Ni-site Si at the [1-10] symmetric tilt Σ3 (111) grain boundary in CsCl-type NiAl, solute on the Ni site 2.6 Å away from the interface plane, boundary area of 0.57 nm² per solute atom
functional: DFT (r2SCAN)
remark: not checked against measurements
solute binding energy relative to a substitutional site in bulk NiAl, negative if bound: -0.53 eV